At the HSE06 level, orthorhombic GaPd$_{2}$NaSe$_{4}$ (Pmmn, orthorhombic) (element: Na) shows an average sodium binding energy of 2.87 eV, a V$_{avg}$ for 100% Na extraction of 2.87 V, a (V$_{filled}$ − V$_{empty}$)/V$_{empty}$ for Na insertion of 10.2 %, a ΔE vs. competing phases (all Na extracted) of 175 meV atom⁻¹ and a theoretical E$_{g}$ (Na fully extracted) of 0.00 eV.